First-principles data

We ran HSE06 at r2SCAN's lattice on N on O's site next to Ta on Hf's site in HfO2 (space group Pca21) (charge +1, at a 3-fold site of O, C1 symmetry, atom: the defect's N, with 1 Ta, 2 Hf and 4 O as neighbours) and found that its highest single-atom vibrational wavenumber with all other atoms frozen is 679 cm⁻¹.
We ran r2SCAN+rVV10 on the reaction O-AlMe2* + H2O2 → O-AlMe(OOH)* + CH4 (co-reactant's ligand exchange; following O-H* + AlMe3 → O-AlMe2* + CH4; the grafted Al is bonded to one O and one OH of the surface) on OH-terminated α-cristobalite SiO2(101) with 4.9 OH nm⁻² as single silanols (cell area 1.63 nm²) (remark: charges from the smooth valence density) and found that its Bader partial charge q of the Al reaction center in the transition state is 2.39 e and its Bader partial charge q of the C reaction center in the transition state is -0.68 e.
We ran PBEsol on r2SCAN+rVV10 geometries on a ferroelectric Pca2_1 Hf0.5Zr0.5O2(111) film sandwiched between Ru(0001) electrodes under short-circuit conditions (film of 6 cation layers, cation-ordered alloy, lattice-matched hcp Ru, sharp interfaces and one domain, cubic fluorite as the P = 0 reference, first metal plane of the top electrode made of Nb, P up, toward the top interface) (remark: not checked against measurements; the film became distorted at an interface) and found that its normal component of the electric field within the film (negative if directed against the polarisation) is -3.3 MV/cm.
We ran HSE06 on r2SCAN geometries on an O atom (neighbours Ga at 1.94 Å (which has 4 O), Ga at 1.94 Å (4 O), Zn at 2.06 Å (4 O), In at 2.25 Å (5 O); 3.15 Å from the defect) at an O vacancy holding two H (charge 0; as two H on metals; the missing O was bonded to 2 In and 2 Zn; nearest metals In at 2.0 Å, Zn at 2.1 Å, Zn at 2.2 Å, In at 2.9 Å and Ga at 3.1 Å) in a-InGaZnO (In:Ga:Zn = 1:1:4) (remark: such values missed their lab check; a learned potential made the glass) and found that its ¹⁷O quadrupolar coupling constant C_Q is -2.57 MHz and its asymmetry parameter η of the electric field gradient tensor is 0.52.